First-principles data

crystal & symmetry & case & method & remark & surface energy σ [J m-2] \\
\hline
YAlC & Cmcm & (150) surface & r2SCAN+D4 & - & 1.44 \\
Ir$_{3}$Ti$_{5}$ & P4/mmm & (110) surface plane & DFT (r2SCAN) & - & 2.08 \\
Al$_{2}$CdTi & P4/mmm & (212) surface plane & DFT (r2SCAN) & - & 1.46 \\
Ca$_{2}$InN & P6$_{3}$/mmc & (10$\bar{1}$1) surface plane & DFT (r2SCAN) & - & 0.59 \\
ordered Hf$_{0.8}$Zr$_{0.2}$N & I4/m & (001) surface plane & DFT (r2SCAN) & - & 1.63 \\
AgIn & Pnma & (211) surface plane & RPBE & perhaps lowered by a distortion & 0.33 \\
AlKTe$_{2}$ & I4/mcm & (301) surface plane & DFT (r2SCAN) & - & 0.27 \\
Al$_{6}$O$_{14}$Sr$_{5}$ & Cmc2$_{1}$ & (001) surface plane & DFT (r2SCAN) & may be polar & 1.25 \\
I$_{8}$PbSr$_{3}$ & P$\bar{1}$ & (211) surface plane & DFT (r2SCAN) & - & 0.15 \\
Br$_{6}$HfMg & P$\bar{3}$1c & (2$\bar{1}$$\bar{1}$4) surface plane & r2SCAN+rVV10 & - & 0.24 \\
MoNiP$_{3}$W & C2/m & (100) surface plane, spin-unpolarized & DFT (r2SCAN) & - & 1.50 \\
C$_{2}$Mn$_{3}$ & R$\bar{3}$c & (20$\bar{2}$5) surface plane & DFT (r2SCAN) & - & 1.98 \\
CdAl10O16 & R3m & (01-12) surface & DFT (r2SCAN) & - & 1.23 \\
hexagonal Pd2Ge & P-62m & (10-11) surface & DFT (r2SCAN) & - & 1.37 \\
Ge5TeSe4 & C2/m & (31-2) surface & r2SCAN+rVV10 & - & 0.34 \\
HgNO$_{3}$ (mercurous nitrate) & P2$_{1}$ & (012) surface plane & DFT (r2SCAN) & - & 0.16 \\
P$_{6}$Pt$_{4}$Sr & C2/c & (010) surface plane & DFT (r2SCAN) & - & 1.56 \\
BaO$_{8}$P$_{2}$Sr$_{2}$ & R$\bar{3}$m & (0001) surface plane & DFT (r2SCAN) & - & 0.58 \\
O$_{4}$PbSr$_{3}$ & Pm$\bar{3}$m & (210) surface plane & DFT (r2SCAN) & - & 0.76 \\
MgTa$_{2}$O$_{6}$ (magnesium tantalate) & Pbcn & (110) surface plane & DFT (r2SCAN) & - & 1.24 \\
TiO(SO$_{4}$) (titanyl sulfate) & C2/c & (010) surface plane & DFT (r2SCAN) & - & 0.57 \\
BiIn$_{3}$Se$_{2}$ & I4/mmm & (211) surface plane & RPBE & - & 0.11 \\
Ga$_{9}$Ru$_{5}$Y$_{2}$ & I4/mmm & (111) surface plane & DFT (r2SCAN) & - & 1.67 \\
N$_{2}$Ti$_{3}$ & C2/m & (30$\bar{1}$) surface plane & DFT (r2SCAN) & - & 1.90 \\